Calculated properties

We ran DFT (LDA) on a 2D form of boron monoselenide (BSe) (P-3m1, No. 164) (1 layer) and found that its CBM effective mass is 0.31 m_0.

When ordered Ge0.5Sn0.5O2 (P2_1/c, No. 14) is calculated with WC, the CBM effective mass is 0.18 m_0.

When WSSe (Pnma) is calculated with r²SCAN+D3(BJ) (remark: doubtful), the CBM effective mass is 0.53 m_0.

When Ba4Au2S4BrCl (P2/m) is calculated with DFT-PBEsol (remark: doubtful: the cells may differ in a second way, such as a distortion that only some of them made, so their differences needn't come from the stated change), the CBM effective mass is 1.49 m_0.

We ran HSEsol on Zn2GaPN4 (I-4, No. 82) and found that its CBM effective mass is 0.31 m_0.

When FrAgSnCl6 (P312) is calculated with DFT-PBEsol, the CBM effective mass is 0.92 m_0.

When ordered AlP0.5As0.5 (Pca2_1, No. 29) is calculated with mTASK, the CBM effective mass is 0.31 m_0.

When CsYLuBr7 (Amm2, No. 38) is calculated with DFT-r2SCAN, the CBM effective mass is 0.92 m_0.